EAM (force field) run on Cu2AgNi (I-4m2) finished: C44 = 39.94 GPa, ν_VRH = 0.415, isotropic aggregate VP = 3.890 km s⁻¹, vt (polycrystal) = 1.482 km s⁻¹, Debye temperature from elastic wave velocities = 211.1 K
PET-OMat-S (machine-learned potential) run on ordered Cd0.75Hg0.25Se0.5Te0.5 (P3m1) finished: C44 = 11.88 GPa, ν_VRH = 0.338, isotropic aggregate VP = 3.078 km s⁻¹, vt (polycrystal) = 1.522 km s⁻¹, Debye temperature from elastic wave velocities = 158.2 K
MACE-MPA-0 (machine-learned potential) run on Pd3PtSr2 (R-3m) finished: C44 = 34.43 GPa, ν_VRH = 0.287, isotropic aggregate VP = 3.696 km s⁻¹, vt (polycrystal) = 2.019 km s⁻¹, Debye temperature from elastic wave velocities = 243.9 K
GAM run on ordered GaP0.4As0.2Sb0.4 (I-4m2) finished: C44 = 45.52 GPa, ν_VRH = 0.210, empirical-model Hv = 5.803 GPa, isotropic aggregate VP = 4.702 km s⁻¹, vt (polycrystal) = 2.848 km s⁻¹, Debye temperature from elastic wave velocities = 318.2 K